{"compound": "2H-MoSe2", "method": "r2SCAN+rVV10", "ΔEf [eV atom⁻¹]": -0.8, "experiment": "formation enthalpy -234.4 kJ/mol (298 K, fluorine combustion calorimetry)"}
{"compound": "Sr2MnTaO6", "space_group": "#87", "method": "r2SCAN", "modulus of rigidity (G) [GPa]": 82, "elastic modulus (E) [GPa]": 211}
{"compound": "YPtAl", "space_group": "Pnma", "method": "r2SCAN", "current spin polarization P (majority minus minority) [%]": 0.00, "minimum plasma frequency over all directions [eV]": 2.88, "max. eigenvalue of the ωp tensor [eV]": 3.87, "resistivity–mean free path product [10⁻¹⁶ Ω m²]": 19.2, "ρ × λ (best axis) [10⁻¹⁶ Ω m²]": 16.7, "ρλ along the worst axis [10⁻¹⁶ Ω m²]": 25.4}
{"compound": "Fe2Ni3Al", "space_group": "#123", "method": "r2SCAN", "mass density [g cm⁻³]": 7.62, "energy relative to competing phases [meV/atom]": 50, "cohesive energy of the solid [eV atom⁻¹]": 4.72, "density of states at the Fermi level [per eV per atom]": 0.45}
{"compound": "Ta3W2Au4(001) slab", "space_group": "#139", "method": "r2SCAN", "surface energy γ [J/m^2]": 1.2}
{"compound": "ZnGe(BO3)2", "space_group": "#148", "method": "r2SCAN", "mass density [g cm⁻³]": 4.86, "energy relative to competing phases [meV/atom]": 29, "cohesive energy of the solid [eV atom⁻¹]": 5.64}
{"compound": "CsLa7As4Te2Se", "space_group": "#119", "method": "r2SCAN+rVV10", "cell volume per atom [Å3/atom]": 33}
{"compound": "AgMgGaTe3", "space_group": "#8", "method": "r2SCAN+rVV10", "ΔEf [eV atom⁻¹]": -0.5}
{"compound": "VSb2I2", "space_group": "#166", "method": "HSE06", "calculated minimum vertical gap between the valence and conduction bands [eV]": 0.77}
{"compound": "MgRh2IrSnGe", "space_group": "Pnma", "method": "r2SCAN", "calculated E_gap [eV]": 0.0}
{"compound": "Cd5Sn3Ge2N10", "space_group": "#82", "method": "r2SCAN", "cell volume per atom [Å3/atom]": 15}
{"compound": "Mg13Ni4VO18", "space_group": "#129", "method": "r2SCAN+U", "mass density [g cm⁻³]": 4.41, "energy relative to competing phases [meV/atom]": 33}
{"compound": "Ca15PdO16", "space_group": "#131", "method": "r2SCAN0", "total magnetic moment per atom [μB per atom]": 0.0}
{"compound": "Sm3BCN4(100) slab", "space_group": "#44", "method": "r2SCAN", "surface energy γ [J/m^2]": 1.6}
{"compound": "Ta2PtC2", "space_group": "#139", "method": "PBEsol", "ΔEf [eV atom⁻¹]": -0.6}
{"compound": "Y2Al2C3", "space_group": "#166", "method": "r2SCAN", "mass density [g cm⁻³]": 4.55, "energy relative to competing phases [meV/atom]": 59, "cohesive energy of the solid [eV atom⁻¹]": 5.89, "density of states at the Fermi level [per eV per atom]": 0.16}
{"compound": "GeSiSe3", "space_group": "P21/c", "system": "(100) surface", "method": "r2SCAN+D4", "ionization potential (IP) [eV]": 5.8}
{"compound": "Y2PtTe2", "space_group": "#62", "method": "r2SCAN+rVV10", "bulk modulus B [GPa]": 67}
{"compound": "Ag7Se2S2", "space_group": "#8", "method": "r2SCAN", "mass density [g cm⁻³]": 6.97, "energy relative to competing phases [meV/atom]": 31, "cohesive energy of the solid [eV atom⁻¹]": 2.92, "density of states at the Fermi level [per eV per atom]": 0.39}
{"compound": "La3AsS3", "space_group": "#198", "method": "r2SCAN", "ΔEf [eV atom⁻¹]": -2.3}
{"compound": "ThCoGa(001) slab", "space_group": "#129", "method": "r2SCAN", "surface energy γ [J/m^2]": 0.6}
{"compound": "Sr2Nd2O5", "space_group": "#63", "system": "elements: metals", "method": "r2SCAN", "lowest antisite pair formation energy [eV]": 0.18}
{"compound": "Au2Ta21C7S28", "space_group": "#146", "method": "r2SCAN", "mass density [g cm⁻³]": 7.44, "energy relative to competing phases [meV/atom]": 33, "cohesive energy of the solid [eV atom⁻¹]": 6.40, "density of states at the Fermi level [per eV per atom]": 0.28}
{"compound": "CuGa2AsSe2", "space_group": "#119", "method": "the study of doping limits (r2SCAN, against HSE06's band edges)", "CBM energy minus n-type Fermi-level pinning energy [eV]": 0.02, "p-type pinning level E_pin − E_VBM [eV]": -0.13}